r²SCAN predicts that Sn4Pd15Y (P4/mmm) has a resistivity–mean free path product along the worst axis of 98.0 ×10⁻¹⁶ Ω m².

r²SCAN predicts that TaSrBaN3 (C2/c) has an electron effective mass at 14° from [101] of 0.51 m₀, an electron effective mass along the b axis of 0.73 m₀ and an electron effective mass at 11° from [10−1] of 0.75 m₀.

r2SCAN+U predicts that CoTlSbF6 (P3) has a conduction-band effective mass of 34.00 m₀.

r²SCAN predicts that Zn2Pt5Mg (I4/mmm) has a calculated band gap of 0.00 eV.

r2SCAN + SOC predicts that SnK4Sb2F14 (P-1) has a r²SCAN energy gap with spin-orbit interaction of 4.81 eV.

r²SCAN predicts that Ba4PtAu (P4/mmm) has a mean Bader basin volume V_Bader of Ba of 34.2 Å3, a mean Bader basin volume V_Bader of Pt of 48.2 Å3 and a mean Bader basin volume V_Bader of Au of 51.0 Å3.

r2SCAN+U+rVV10 predicts that MnBaCl4 (I41/amd) has a highest spin moment in any atom-centred sphere of 4.33 Bohr magnetons.

r²SCAN gives PdGd (Cmcm) a local magnetic moment on Gd of 7.13 Bohr magnetons.